First-principles data

Within r²SCAN with HSE06's shift, melt-quenched amorphous In<sub>2</sub>O<sub>3</sub>-MgO-ZnO-GeO<sub>2</sub> (40 mol% MgO, 10 mol% ZnO and 7.1 mol% GeO<sub>2</sub>, balance In<sub>2</sub>O<sub>3</sub>) (remark: a learned potential made the glass) is found to have a refractive index at 633 nm of 2.023.
amorphous Zn43In33Sn24 oxide was studied in r²SCAN with HSE06's shift (remark: a learned potential made the glass), where its refractive index at 633 nm equals 2.115.
melt-quenched amorphous Ga<sub>0.37</sub>Sn<sub>0.33</sub>In<sub>0.3</sub>O<sub>1.665</sub> was studied in r²SCAN with HSE06's shift (remark: a learned potential made the glass), where its refractive index at 633 nm equals 2.026.
Within r²SCAN with HSE06's shift, melt-quenched amorphous In<sub>2</sub>O<sub>3</sub>-SnO<sub>2</sub>-MgO (29.6 mol% MgO and 23.5 mol% In<sub>2</sub>O<sub>3</sub>, balance SnO<sub>2</sub>) (remark: a learned potential made the glass) is found to have a refractive index at 633 nm of 2.019.
Within r²SCAN with HSE06's shift, melt-quenched amorphous In<sub>0.91</sub>Sn<sub>0.09</sub>O<sub>1.545</sub> (remark: a learned potential made the glass) is found to have a refractive index at 633 nm of 2.158.
melt-quenched amorphous Si<sub>0.63</sub>H<sub>0.37</sub> (1.832 g/cc) was studied in r²SCAN with HSE06's shift (remark: a learned potential made the glass; this method failed a lab check: refractive index), where its refractive index at 633 nm equals 3.113.
amorphous Si46H30C24 at 1.954 g/cm³ was studied in r²SCAN with HSE06's shift (remark: a learned potential made the glass; this method failed a lab check: refractive index), where its refractive index at 633 nm equals 2.762.
melt-quenched amorphous In<sub>0.57</sub>Zn<sub>0.28</sub>Sn<sub>0.15</sub>O<sub>1.435</sub> was studied in r²SCAN with HSE06's shift (remark: a learned potential made the glass), where its refractive index at 633 nm equals 2.124.
amorphous Si59N36C5 at 2.618 g/cm³ was studied in r²SCAN with HSE06's shift (remark: a learned potential made the glass; this method failed a lab check: refractive index), where its refractive index at 633 nm equals 2.927.
Within r²SCAN with HSE06's shift, melt-quenched amorphous In<sub>2</sub>O<sub>3</sub>-SnO<sub>2</sub>-SiO<sub>2</sub> (37 mol% In<sub>2</sub>O<sub>3</sub> and 8.2 mol% SiO<sub>2</sub>, balance SnO<sub>2</sub>) (remark: a learned potential made the glass) is found to have a refractive index at 633 nm of 2.067.
Within r²SCAN with HSE06's shift, melt-quenched amorphous In<sub>0.81</sub>Zn<sub>0.19</sub>O<sub>1.405</sub> (remark: a learned potential made the glass) is found to have a refractive index at 633 nm of 2.166.
melt-quenched amorphous In<sub>2</sub>O<sub>3</sub>-SnO<sub>2</sub>-Ga<sub>2</sub>O<sub>3</sub>-Al<sub>2</sub>O<sub>3</sub> (36.2 mol% In<sub>2</sub>O<sub>3</sub>, 11.5 mol% Ga<sub>2</sub>O<sub>3</sub> and 6.2 mol% Al<sub>2</sub>O<sub>3</sub>, balance SnO<sub>2</sub>) was studied in r²SCAN with HSE06's shift (remark: a learned potential made the glass), where its refractive index at 633 nm equals 2.048.
Within r²SCAN with HSE06's shift, melt-quenched amorphous Sn<sub>0.48</sub>Ga<sub>0.35</sub>In<sub>0.17</sub>O<sub>1.74</sub> (remark: a learned potential made the glass) is found to have a refractive index at 633 nm of 2.019.
Within r²SCAN with HSE06's shift, melt-quenched amorphous ZnO-Ga<sub>2</sub>O<sub>3</sub>-SiO<sub>2</sub> (20.5 mol% SiO<sub>2</sub> and 13.6 mol% Ga<sub>2</sub>O<sub>3</sub>, balance ZnO) (remark: a learned potential made the glass) is found to have a refractive index at 633 nm of 1.835.
Within r²SCAN with HSE06's shift, amorphous Si60H33O7 at 1.896 g/cm³ (remark: a learned potential made the glass; this method failed a lab check: refractive index) is found to have a refractive index at 633 nm of 3.024.
Within r²SCAN with HSE06's shift, melt-quenched amorphous Zn<sub>0.74</sub>In<sub>0.26</sub>O<sub>1.13</sub> (remark: a learned potential made the glass) is found to have a refractive index at 633 nm of 2.146.
Within r²SCAN with HSE06's shift, melt-quenched amorphous Al<sub>2</sub>O<sub>3</sub>-SnO<sub>2</sub>-In<sub>2</sub>O<sub>3</sub>-Ga<sub>2</sub>O<sub>3</sub> (23.8 mol% Al<sub>2</sub>O<sub>3</sub>, 18.5 mol% In<sub>2</sub>O<sub>3</sub> and 11.5 mol% Ga<sub>2</sub>O<sub>3</sub>, balance SnO<sub>2</sub>) (remark: a learned potential made the glass) is found to have a refractive index at 633 nm of 1.935.
melt-quenched amorphous Al<sub>2</sub>O<sub>3</sub>-doped ZnO (11.1 mol% Al<sub>2</sub>O<sub>3</sub>) was studied in r²SCAN with HSE06's shift (remark: a learned potential made the glass), where its refractive index at 633 nm equals 1.928.
Within r²SCAN with HSE06's shift, melt-quenched amorphous Sn<sub>0.47</sub>In<sub>0.4</sub>Ga<sub>0.13</sub>O<sub>1.735</sub> (remark: a learned potential made the glass) is found to have a refractive index at 633 nm of 2.081.
melt-quenched amorphous In<sub>0.36</sub>Zn<sub>0.35</sub>Sn<sub>0.29</sub>O<sub>1.47</sub> was studied in r²SCAN with HSE06's shift (remark: a learned potential made the glass), where its refractive index at 633 nm equals 2.112.
amorphous Zn44Si23Sn22In11 oxide was studied in r²SCAN with HSE06's shift (remark: a learned potential made the glass), where its refractive index at 633 nm equals 1.912.
Within r²SCAN with HSE06's shift, melt-quenched amorphous In<sub>2</sub>O<sub>3</sub>-ZnO-GeO<sub>2</sub> (29.7 mol% GeO<sub>2</sub> and 29 mol% In<sub>2</sub>O<sub>3</sub>, balance ZnO) (remark: a learned potential made the glass) is found to have a refractive index at 633 nm of 2.001.
Within r²SCAN with HSE06's shift, melt-quenched amorphous In<sub>2</sub>O<sub>3</sub>-GeO<sub>2</sub>-Ga<sub>2</sub>O<sub>3</sub> (41.3 mol% GeO<sub>2</sub> and 9.5 mol% Ga<sub>2</sub>O<sub>3</sub>, balance In<sub>2</sub>O<sub>3</sub>) (remark: a learned potential made the glass) is found to have a refractive index at 633 nm of 1.996.
Within r²SCAN with HSE06's shift, amorphous Si57La37B6 oxide (remark: a learned potential made the glass) is found to have a refractive index at 633 nm of 1.730.